Q: What does r²SCAN give for BaBiGaO4 [P21/m]?
A: The conduction-band Fröhlich electron–phonon coupling constant is 4.36, the electron polaron binding energy is 184 meV, the hole polaron coupling constant (Froehlich alpha) is 12.2 and the mean polar LO phonon energy is 39 meV.

Q: What does r²SCAN give for Ge2ON2 [Cmc21]?
A: The conduction-band Fröhlich electron–phonon coupling constant is 0.915, the electron polaron binding energy is 75 meV, the electron polaron effective mass is 0.38 m₀, the hole polaron coupling constant (Froehlich alpha) is 2.56, the polaronic binding energy of a hole is 217 meV and the mean polar LO phonon energy is 81 meV.

Task: estimate the r²SCAN result for SnSiF6 [C2/c].
Answer: conduction-band Fröhlich electron–phonon coupling constant 5.84, hole polaron coupling constant (Froehlich alpha) 10.6 and mean polar LO phonon energy 42 meV

Q: What does r²SCAN give for MgHgO2 [C2/c]?
A: The conduction-band Fröhlich electron–phonon coupling constant is 1.26, the electron polaron binding energy is 73 meV, the electron polaron effective mass is 0.65 m₀ and the mean polar LO phonon energy is 57 meV.

Task: estimate the r²SCAN result for La2InSbO7 [Imma].
Answer: conduction-band Fröhlich electron–phonon coupling constant 1.74, electron polaron binding energy 107 meV, electron polaron effective mass 0.54 m₀, hole polaron coupling constant (Froehlich alpha) 3.17, polaronic binding energy of a hole 201 meV and effective mass of the hole polaron 2.6 m₀

Q: What does r²SCAN give for apatite-type Sr5(PO4)3Cl?
A: The conduction-band Fröhlich electron–phonon coupling constant is 3.14, the electron polaron binding energy is 149 meV, the electron polaron effective mass is 0.94 m₀ and the mean polar LO phonon energy is 46 meV.

Q: What does r²SCAN give for SmBi2O4Br [P4/mmm]?
A: The conduction-band Fröhlich electron–phonon coupling constant is 1.46, the electron polaron binding energy is 63 meV, the electron polaron effective mass is 0.36 m₀, the hole polaron coupling constant (Froehlich alpha) is 2.94, the polaronic binding energy of a hole is 132 meV and the mean polar LO phonon energy is 43 meV.

Task: estimate the r²SCAN result for SrGe(PO4)2 [C2/m].
Answer: conduction-band Fröhlich electron–phonon coupling constant 3.70, electron polaron binding energy 198 meV, electron polaron effective mass 1.6 m₀ and mean polar LO phonon energy 50 meV

Q: What does r2SCAN+rVV10 and r2SCAN give for Pt3P2S8 [P-3m1]?
A: The conduction-band Fröhlich electron–phonon coupling constant is 0.233, the electron polaron binding energy is 11 meV, the electron polaron effective mass is 0.68 m₀ and the mean polar LO phonon energy is 46 meV.

Q: What does r2SCAN+rVV10 and r2SCAN give for PtOF2 [Pca21]?
A: The conduction-band Fröhlich electron–phonon coupling constant is 0.776, the electron polaron binding energy is 45 meV, the electron polaron effective mass is 2.4 m₀, the hole polaron coupling constant (Froehlich alpha) is 1.78 and the mean polar LO phonon energy is 57 meV.

Task: estimate the r2SCAN+rVV10 and r2SCAN result for InP [P42/mnm].
Answer: conduction-band Fröhlich electron–phonon coupling constant 0.140, electron polaron binding energy 5.8 meV, electron polaron effective mass 0.094 m₀, hole polaron coupling constant (Froehlich alpha) 0.367, polaronic binding energy of a hole 15 meV and effective mass of the hole polaron 0.76 m₀

Q: What does r²SCAN give for NaCdPO4 [Pnma]?
A: The conduction-band Fröhlich electron–phonon coupling constant is 2.35, the electron polaron binding energy is 134 meV, the electron polaron effective mass is 0.71 m₀ and the mean polar LO phonon energy is 55 meV.